DFT results

compound  space group  system  theory  remark  result
tantalum nitride  #187  S bound to the N vacancy, S coordinated by 6 Ta and 8 N, vacancy formation energy included, S referenced to S₂ gas and removed N to elemental N  RPBE on rescaled r2SCAN geometries  not checked against measurements  energy of solution ΔE_sol (ZPE not included) 1.99 eV; solution energy including r2SCAN zero-point energy 2.06 eV
polar Pca2_1 Hf₀.₅Zr₀.₅O₂(001) slab between the Ti faces of two TiN(111) electrodes shorted together  -  8 cation planes thick, ordered alloy, rock-salt TiN strained to fit the film, abrupt single-domain model, polarization counted from cubic fluorite, with Al in place of the metal of the electrode's first plane at its top interface  r2SCAN+rVV10  not checked against measurements  excess energy of the P↑ state over the P↓ state 0.16 J m⁻²; first-order estimate of the voltage applied to the top electrode for equal stability of both polarities -0.16 V
Ge4SeS3  P-1  Gd on Ge's site, an ordered alloy, on the 2i site with 3 S neighbours at a mean 2.44 Å  r2SCAN+rVV10  -  Bader charge of the Gd atom in charge state +1 1.91 e
a-In–Ga–Zn–O with cation ratio In:Ga:Zn = 1:4:1  -  nearest metal to an H on metal at an O vacancy holding one H (charge -1; with two electrons trapped on metals)  LAK on r2SCAN geometries  such values missed their lab check; a learned potential made the glass; some sites may ionize in a larger cell; some sites include a lasting rearrangement of the glass; most sites are probably less stable than at charge +1  magnitude of the ⁶⁷Zn quadrupole coupling constant C_Q, averaged over 6 sites where the metal is Zn 21.6 MHz; smallest absolute ⁶⁷Zn NQCC (C_Q) of 6 sites with Zn in that position 9.2 MHz; largest absolute ⁶⁷Zn NQCC (C_Q) of 6 sites with Zn in that position 36.2 MHz; spread (1 s.d.) in the absolute value of the nuclear quadrupole coupling constant C_Q of ⁶⁷Zn among 6 sites where the atom is zinc 11.2 MHz; site-averaged ⁶⁷Zn quadrupolar coupling magnitude abs(C_Q) over 3 sites bonded to 3 O and 1 H 20.6 MHz; site-averaged ⁶⁷Zn quadrupolar coupling magnitude abs(C_Q) over 3 sites bonded to 4 O and 1 H 22.5 MHz